Simulation summary

Task: estimate the r²SCAN+D3(BJ) result for CuSn2ZnO4 (copper tin zinc oxide) [P4/nmm, no. 129].
Answer: N(E) within ~0.4 eV of EF 0.181 states/eV per atom and spin polarization P close to the Fermi level -15.02 %

Q: What does optB88-vdW give for HfZrN2 (hafnium zirconium nitride) [C2/m, no. 12] (+3% uniaxial strain along [100], other dimensions held)?
A: The N(E) within ~0.4 eV of EF is 0.325 states/eV per atom.

Q: What does DFT-PBEsol give for TaCo4Ni3Si4 (tantalum cobalt nickel silicide) [Pm, no. 6]?
A: The N(E) within ~0.4 eV of EF is 0.734 states/eV per atom.

Q: What does DFT-PBEsol give for TaNbN2 (tantalum niobium nitride) [P-6, no. 174] (-3% biaxial strain in the (0001) plane)?
A: The N(E) within ~0.4 eV of EF is 0.126 states/eV per atom, the energy relative to the unstrained structure is 44.51 meV/atom and the average in-plane normal stress (+ tensile, − compressive) is -21.64 GPa.

Q: What does DFT-PBEsol give for La2Ru6InSi3 (lanthanum ruthenium indium silicide) [Pmm2, no. 25] (-1.5% uniaxial strain along [001])?
A: The N(E) within ~0.4 eV of EF is 0.823 states/eV per atom and the uniaxial stress σ (positive in tension) is -1.707 GPa.

Task: estimate the DFT (LDA) result for W2Ti2S3Se5 [P3m1, no. 156].
Answer: N(E) within ~0.4 eV of EF 0.293 states/eV per atom

Q: What does DFT-PBE give for VW3S4Se4 [P3m1]?
A: The N(E) within ~0.4 eV of EF is 0.164 states/eV per atom, the spin polarization P close to the Fermi level is -18.87 % and the largest atomic spin magnetic moment is 0.653 Bohr magnetons.

Q: What does GFN1-xTB (tight binding) give for SnSi11 (tin silicide) [C222, no. 21] (-1.6% biaxial strain in the (001) plane)?
A: The N(E) within ~0.4 eV of EF is 0.502 states/eV per atom, the energy relative to the unstrained structure is 7.281 meV/atom and the average in-plane normal stress (+ tensile, − compressive) is -4.259 GPa.

Task: estimate the DFT-PBE result for CuRh2O4 [Fd-3m] (+1.5% uniaxial strain along [110]) (remark: doubtful).
Answer: N(E) within ~0.4 eV of EF 0.638 states/eV per atom and spin polarization P close to the Fermi level -29.59 %

Task: estimate the DFT-PBE result for CuRu2P2I2 [F-43m, no. 216] (+0.5% uniaxial strain along [111]).
Answer: N(E) within ~0.4 eV of EF 0.439 states/eV per atom and energy relative to the unstrained structure 0.110 meV/atom

Q: What does DFT (LDA) give for manganese aluminum (MnAl) [Pm-3m, no. 221] (remark: not the ground state; doubtful)?
A: The N(E) within ~0.4 eV of EF is 1.823 states/eV per atom.

Q: What does PW91 give for Nb6WC2N5 [P3m1]?
A: The N(E) within ~0.4 eV of EF is 0.290 states/eV per atom.

Task: estimate the DFT-PBE result for Ti3Mo3C2N4 [P-3m1, no. 164] (on the lattice of Hf3Mo3C2N4).
Answer: N(E) within ~0.4 eV of EF 0.524 states/eV per atom

Task: estimate the DFT-PBEsol result for Mg10GeBi [C2, no. 5] (at 1.5 GPa).
Answer: N(E) within ~0.4 eV of EF 0.423 states/eV per atom

Q: What does DFT (LDA) give for Co2Ni3Si10 (cobalt nickel silicide) [Immm, no. 71] (remark: doubtful: the average over energy may be far from the value at the Fermi level itself, and can even change the other way)?
A: The N(E) within ~0.4 eV of EF is 0.174 states/eV per atom.

Q: What does DFT-PBEsol give for gamma′-Fe4C [Pm-3m] (spins ferromagnetic)?
A: The N(E) within ~0.4 eV of EF is 0.973 states/eV per atom, the spin polarization P close to the Fermi level is -49.58 % and the largest atomic spin magnetic moment is 3.066 Bohr magnetons.

Q: What does DFT (LDA) give for MnFe2CoNi8 [P4/mmm]?
A: The N(E) within ~0.4 eV of EF is 1.063 states/eV per atom, the spin polarization P close to the Fermi level is -27.07 % and the largest atomic spin magnetic moment is 2.840 Bohr magnetons.

Q: What does DFT-PBEsol give for IrNiGe (iridium nickel germanide) [Pmn21, no. 31]?
A: The N(E) within ~0.4 eV of EF is 0.570 states/eV per atom.

Q: What does RPBE give for Zr3VN4 (zirconium vanadium nitride) [Pm-3m, no. 221] (+1% biaxial strain in the (001) plane, other dimensions held)?
A: The N(E) within ~0.4 eV of EF is 0.258 states/eV per atom and the largest atomic spin magnetic moment is 1.987 Bohr magnetons.

Q: What does AM05 give for CsCl-type lithium auride [Pm-3m, no. 221]?
A: The N(E) within ~0.4 eV of EF is 0.235 states/eV per atom.

Task: estimate the DFT-PBE result for TaW2Mo3N6 (tantalum tungsten molybdenum nitride) [P3m1, no. 156] (+1.5% biaxial strain in the (11-20) plane).
Answer: N(E) within ~0.4 eV of EF 0.697 states/eV per atom, energy relative to the unstrained structure 6.245 meV/atom and average in-plane normal stress (+ tensile, − compressive) 5.602 GPa

Q: What does SCAN give for palladium diselenide (PdSe2) [Pbca, no. 61]?
A: The N(E) within ~0.4 eV of EF is 0.557 states/eV per atom.

Task: estimate the DFT-r2SCAN result for the Ag-Cu-In compound AgCuIn [Cm, no. 8] (+2% biaxial strain in the (001) plane).
Answer: N(E) within ~0.4 eV of EF 0.232 states/eV per atom, energy relative to the unstrained structure 2.440 meV/atom and average in-plane normal stress (+ tensile, − compressive) 0.860 GPa

Q: What does DFT-PBEsol give for VCoSi (vanadium cobalt silicide) [Pnma, no. 62] (+1.12% shear strain between [001] and [010])?
A: The N(E) within ~0.4 eV of EF is 0.745 states/eV per atom, the energy relative to the unstrained structure is 0.599 meV/atom and the tangential stress is 1.466 GPa.